CsSnH (space group P21/m) by PET-MAD-S 1.6 (machine-learned potential) => cell volume per atom 34.3 A^3/atom